Calculated properties

crystal & space group & functional & result & measured \\
\hline
AlB2-type manganese diboride & P6/mmm & rSCAN & density of states N(E) averaged over approximately E$_F$ ± 0.4 eV 0.147 states/eV per atom; largest local magnetic moment (spin contribution) 3.026 Bohr magnetons & ordered moment = 2.6 μB (for Mn, 77 K) \\
ScY2P & R-3m & PBEsol & lowest optical-branch frequency at the BZ center (negative for an imaginary mode) 81.63 cm⁻¹; phonon-limited basal-plane resistivity at room temperature 83.52 micro-ohm cm; e-ph resistivity at room temperature (I ∥ c) 79.42 micro-ohm cm; EPC constant λ 0.478; mean free path l$_e$ of conduction electrons at room temperature 2.357 nm & - \\